| compound | symmetry | system | functional | result |
|---|---|---|---|---|
| Al5P3Sb2 | I-4m2 | (100) surface plane, 6.1 Å film | HSE06+D3(BJ) | calculated energy band gap 0.00 eV |
| RbAu4In2 | I4/mcm | - | DFT (r2SCAN) | DOS within ~0.4 eV of EF 0.317 states/eV per atom |